Formula	Space group	System	Theory	Remark	ΔHf [eV atom⁻¹]	experiment
CoAg	P-3m1	-	LDA	doubtful: it includes the strain energy of another functional's geometry	0.41	-
Zr2Hf2CN	Cmmm	-	r2SCAN	-	-1.07	-
Ag2HgGeSeTe3	Cm	-	HSE06	doubtful: it includes the strain energy of another functional's geometry	-0.21	-
zircon-type VLuO4	-	-	TPSS	-	-3.00	-
ZnMg3Ca2	P63/mmc	-	HSE06	doubtful: it includes the strain energy of another functional's geometry	-0.14	-
Ca3N2	P-3m1	-	r2SCAN+D3(BJ)	doubtful: it includes the strain energy of another functional's geometry	-0.95	Ca3N2 (Ia-3): formation enthalpy = -431 kJ/mol (single crystal, 298 K)
MoZrTi2C4	R3m	-	LDA	doubtful: it includes the strain energy of another functional's geometry	-0.73	-
CoMoNb2	Fm-3m	-	HSE06	doubtful: it includes the strain energy of another functional's geometry	-0.12	-
ScSbSe3	P21/m	2D slab, 1L	PET-OMAD-S+D3(BJ) (machine-learned potential)	-	-0.86	-
CuRh3Sc4	P4/mmm	-	PBEsol	-	-0.81	-
PtPdFe2Te8	C2/m	-	TM	doubtful: it includes the strain energy of another functional's geometry	-0.23	-
Cu4Ni3Co	Fmm2	-	PET-OMat-S (machine-learned potential)	-	0.10	-